Ca3BN3 [P4/mmm] | r²SCAN (remark: without LO-TO splitting) | highest zone-center phonon: 1723 cm⁻¹